Simulation summary

Compound; Case; Functional; Remark; Result
amorphous Si3N4 with 4.3 NH2 and 4.3 NH per nm²; "etch step (*N)2Si(OH)2 + H2O(g) → (*N)Si(OH)3 + *NH (H2O breaking the Si-N back bond; once the site has reacted with 1 H2O), at the Si that starts bonded to O at 1.63, O at 1.66, N at 1.75 and N at 1.79 Å, whose 1.75 Å bond breaks, 1.16 nm² cell"; r2SCAN+rVV10; "one patch of a glass that a learned potential made; one site of one small amorphous model; the surface is metastable, as it has a lower form"; "Hirshfeld charge of the reacting N atom (at the transition state) -0.31 e; Hirshfeld charge of the reacting O atom (at the transition state) -0.22 e; Hirshfeld charge of the reacting H atom (at the transition state) 0.09 e"
amorphous Si₂N₂O surface with 1.7 NH₂/nm², 3.4 OH/nm² and 3.4 NH/nm²; "etch step (*NH)(*O)SiF2 + HF(g) + H2O(g) → (*O)SiF3···*NH2 + H2O(g) (HF adding across the Si-N back bond, with H2O as the proton's relay; once the site has reacted with 1 HF), at the Si that starts bonded to F at 1.58, F at 1.60, O at 1.62 and N at 1.68 Å, 1.18 nm² cell"; r2SCAN+rVV10; "one patch of a glass that a learned potential made; one site of one small amorphous model; the surface is metastable, as it has a lower form"; "Hirshfeld charge of the reacting N atom (at the transition state) -0.28 e; Hirshfeld charge of the reacting F atom (at the transition state) -0.22 e; Hirshfeld charge of the reacting O atom (at the transition state) -0.13 e"